Calculated properties

[r²SCANh] monoclinic ScBiO3: net magnetic moment = 0.0 μB per atom
[DFT (r2SCAN)] NaCl-type SrS: net magnetic moment = 0.0 μB per atom
[r²SCAN+rVV10] BeZnSn2As4 [I-42m]: net magnetic moment = 0.0 μB per atom
[rev-vdW-DF2] CuHf [P4/nmm]: net magnetic moment = 0.0 μB per atom
[optB86b-vdW] 4H-SnS2 [P6_3mc]: net magnetic moment = 0.0 μB per atom
[r²SCANh] ZnTe [F-43m]: net magnetic moment = 0.0 μB per atom
[DFT (r2SCAN)] TaCrO4 [I4_1md]: net magnetic moment = 0.0 μB per atom
[DFT (r2SCAN)] Ca4Sb2O9 [P-3c1]: net magnetic moment = 0.0 μB per atom